Computed values

| formula | system | functional | remark | effective coordination number of O | d_mean(O), bond length [angstrom] |
|---|---|---|---|---|---|
| polar orthorhombic (Pca21) ZrO2 with La on 3.12% of the cation sites and Nb on 3.12% of the cation sites | stress-free, one quasi-random Zr30LaNbO64 cell | r²SCAN+rVV10 | - | 3.3 | 2.144 |
| antipolar orthorhombic (Pbca) Hf0.5Zr0.5O2 with Si on 6.25% of the cation sites | clamped to the polar phase's (111) plane at 0% biaxial strain, in its own lowest orientation, one quasi-random Hf15Zr15Si2O64 cell | r²SCAN+rVV10 | - | 3.1 | 2.088 |
| polar o-Hf0.5Zr0.5O2 with 6.25% of the cations replaced by Y and 1.56% of the O sites left vacant as compensation | (111) layer biaxially strained by +3%, one Hf15Zr15Y2O63 quasirandom cell, no configurational averaging | r²SCAN+rVV10 | - | 3.3 | 2.151 |
| Hf0.5Zr0.5O2:Ge (3.12 cat%) in the monoclinic P21/c phase | stress-free, Zr16Hf15GeO64 SQS supercell, one configuration | r²SCAN+rVV10 | - | 3.4 | 2.124 |
| Ti-doped polar orthorhombic Hf0.5Zr0.5O2 (Pca2₁) with Ti on 6.25% of cation sites | in-plane cell vectors of the polar phase's (001) plane scaled by +2% biaxial strain, own orientation of lowest energy, one special quasi-random Hf15Zr15Ti2O64 cell | r²SCAN+rVV10 | - | 3.3 | 2.127 |
| polar o-Hf0.5Zr0.5O2 with 6.25% of the cations replaced by Pb and 3.12% of the O sites left vacant as compensation | stress-free, Hf15Zr15Pb2O62 SQS supercell, one configuration | r²SCAN+rVV10 | - | 3.3 | 2.135 |
| P21/c HfO2 with 6.25% of the cations replaced by La and 6.25% by Nb | in-plane cell vectors of the polar phase's (001) plane scaled by +2% biaxial strain, own orientation of lowest energy, one special quasi-random Hf28La2Nb2O64 cell | r²SCAN+rVV10 | - | 3.3 | 2.127 |
| Ce-doped polar orthorhombic Hf0.5Zr0.5O2 (Pca2₁) with Ce on 12.5% of cation sites | (111) layer biaxially strained by +2%, one Hf14Zr14Ce4O64 quasirandom cell, no configurational averaging | r²SCAN+rVV10 | - | 3.3 | 2.163 |
| Sc-doped monoclinic Hf0.5Zr0.5O2 (P21/c) with Sc on 12.5% of cation sites and charge-compensating vacancies on 3.12% of O sites | in-plane cell vectors of the polar phase's (001) plane scaled by 0% biaxial strain, own orientation of lowest energy, one special quasi-random Hf14Zr14Sc4O62 cell | r²SCAN+rVV10 | - | 3.4 | 2.124 |
| antipolar orthorhombic (Pbca) Hf0.5Zr0.5O2 doped with 3.12 cat.% Mg, charge-compensated by oxygen vacancies on 1.56% of the O sites | in-plane cell vectors of the polar phase's (111) plane scaled by +1% biaxial strain, own orientation of lowest energy, one special quasi-random Zr16Hf15MgO63 cell | r²SCAN+rVV10 | - | 3.4 | 2.146 |
| antipolar Pbca phase of Hf0.5Zr0.5O2 with 6.25% Ge substitution on the cation sublattice | in-plane cell vectors of the polar phase's (111) plane scaled by +3% biaxial strain, own orientation of lowest energy, one special quasi-random Hf15Zr15Ge2O64 cell | r²SCAN+rVV10 | - | 3.2 | 2.132 |
| tetragonal P42/nmc Hf0.5Zr0.5O2 with Nd substituting 18.8% of the cation sites and charge-compensating vacancies on 4.69% of the O sites | stress-free, Hf13Zr13Nd6O61 SQS supercell, one configuration | r²SCAN+rVV10 | the tetragonal cell is distorted, and is tetragonal only on average; nearer to cubic than to tetragonal | 3.4 | 2.167 |
| tetragonal (P42/nmc) Hf0.5Zr0.5O2 with Ba on 6.25% of the cation sites and compensating vacancies on 3.12% of the O sites | clamped to the polar phase's (001) plane at +2% biaxial strain, in its own lowest orientation, one quasi-random Hf15Zr15Ba2O62 cell | r²SCAN+rVV10 | the tetragonal cell is distorted, and is tetragonal only on average | 3.1 | 2.142 |
| polar o-Hf0.5Zr0.5O2 with 6.25% of the cations replaced by La and 1.56% of the O sites left vacant as compensation | (001) layer biaxially strained by 0%, one Hf15Zr15La2O63 quasirandom cell, no configurational averaging | r²SCAN+rVV10 | - | 3.3 | 2.141 |
| P42/nmc ZrO2 containing 3.12 cation% Gd, 3.12 cation% Sc and compensating vacancies on 1.56% of O sites | stress-free, Zr30GdScO63 SQS supercell, one configuration | r²SCAN+rVV10 | - | 3.4 | 2.160 |
| wurtzite-type ZnO with lithium substituted on 4.17% and indium on 4.17% of the cation sites | stress-free, Zn44Li2In2O48 SQS supercell, one configuration | r²SCAN+rVV10 | - | 4.0 | 1.971 |
| polar o-Hf0.5Zr0.5O2 with 6.25% of the cations replaced by Gd and 1.56% of the O sites left vacant as compensation | (111) layer biaxially strained by -1%, one Hf15Zr15Gd2O63 quasirandom cell, no configurational averaging | r²SCAN+rVV10 | - | 3.4 | 2.134 |
| (Mg, Mo)-codoped t-ZrO2 (P42/nmc) with dopants on 3.12% and 3.12% of cation sites, respectively | stress-free, Zr30MgMoO64 SQS supercell, one configuration | r²SCAN+rVV10 | - | 3.2 | 2.129 |
| antipolar HfO2 (orthorhombic, Pbca, No. 61) with site occupancies of 3.12% Ta (cation) and 1.56% N (anion) | stress-free, Hf31TaO63N SQS supercell, one configuration | r²SCAN+rVV10 | - | 3.4 | 2.131 |
| cubic rocksalt (B1) Zn0.67Mg0.33O doped with tin on 2.08% of the cation sites, charge-balanced by vacancies on 2.08% of the cation sites | stress-free, Zn30Mg16SnO48 SQS supercell, one configuration | r²SCAN+rVV10 | - | 5.8 | 2.115 |
| Sr-doped monoclinic Hf0.5Zr0.5O2 (P21/c) with Sr on 3.12% of cation sites and charge-compensating vacancies on 1.56% of O sites | in-plane cell vectors of the polar phase's (001) plane scaled by +2% biaxial strain, own orientation of lowest energy, one special quasi-random Zr16Hf15SrO63 cell | r²SCAN+rVV10 | - | 3.4 | 2.133 |
| (Na, Al) co-doped layered hexagonal ZnO with 16.7% Na and 16.7% Al on the cation sites, layers held flat | stress-free, Zn32Na8Al8O48 SQS supercell, one configuration | r²SCAN+rVV10 | - | 4.0 | 1.988 |
| Ce-doped Pbcn Hf0.25Zr0.75O2 (3.12 cat.% Ce) | stress-free, Zr24Hf7CeO64 SQS supercell, one configuration | r²SCAN+rVV10 | - | 2.9 | 2.096 |
| monoclinic (P21/c) HfO2 with Al on 3.12% of the cation sites and Ta on 3.12% of the cation sites | stress-free, one quasi-random Hf30AlTaO64 cell | r²SCAN+rVV10 | - | 3.4 | 2.116 |
| Ce-doped polar orthorhombic Hf0.5Zr0.5O2 (Pca2₁) with Ce on 6.25% of cation sites | in-plane cell vectors of the polar phase's (111) plane scaled by +3% biaxial strain, own orientation of lowest energy, one special quasi-random Hf15Zr15Ce2O64 cell | r²SCAN+rVV10 | - | 3.3 | 2.156 |
| tetragonal P42/nmc Hf0.75Zr0.25O2 with Ba substituting 3.12% of the cation sites and charge-compensating vacancies on 1.56% of the O sites | stress-free, Hf23Zr8BaO63 SQS supercell, one configuration | r²SCAN+rVV10 | the tetragonal cell is distorted, and is tetragonal only on average | 3.4 | 2.146 |
| wurtzite GaN with Mg on 2.08% of the cation sites and O on 2.08% of the anion sites | stress-free, one quasi-random Ga47MgN47O cell | r²SCAN+rVV10 | - | 4.0 | 1.998 |
| polar orthorhombic (Pca21) HfO2 with Ca on 6.25% of the cation sites and Mo on 6.25% of the cation sites | stress-free, one quasi-random Hf28Ca2Mo2O64 cell | r²SCAN+rVV10 | - | 3.3 | 2.113 |
| Hf0.5Zr0.5O2 in the polar orthorhombic Pca2_1 structure doped with Sn at 6.25% of cation sites and containing uncompensated O vacancies at 3.12% of O sites | stress-free, Hf15Zr15Sn2O62 SQS supercell, one configuration | r²SCAN+rVV10 | - | 3.3 | 2.135 |
| wurtzite GaN with 8.33% Be on the cation sublattice and 8.33% O on the anion sublattice | stress-free, Ga44Be4N44O4 SQS supercell, one configuration | r²SCAN+rVV10 | - | 3.7 | 1.959 |
| monoclinic (P21/c) Hf0.5Zr0.5O2 with Ti on 25% of the cation sites | stress-free, one quasi-random Hf12Zr12Ti8O64 cell | r²SCAN+rVV10 | - | 3.3 | 2.093 |